Computed values

According to HSE06, IrRbCs2O4 (I-4m2) has a theoretical energy band gap of 1.8 eV.

According to HSE06, CuEuKH4 (P21/m) has a theoretical energy band gap of 2.2 eV.

At the HSE06 level, YCeH2Cl4 (P-6m2) shows a theoretical energy band gap of 4.1 eV.

At the HSE06 level, NbBa3LiO6 (R-3c) shows a theoretical energy band gap of 4.6 eV.

At the r2SCAN level, PtCr2MoN (P4/mmm) shows a theoretical energy band gap of 0.0 eV.

According to r2SCAN, SnIr4Ca2Ge3 (P-4m2) has a theoretical energy band gap of 0.0 eV.

According to HSE06, Al2Sc6Ba7O19 (P63/mmc) has a theoretical energy band gap of 3.8 eV.

According to HSE06, Au2Pd3Ca (P6/mmm) has a theoretical energy band gap of 0.0 eV.